Formula & Space group & Functional & Electron effective mass [electron masses] \\
\hline
GaSe2 & P1 & HSE & 0.24 \\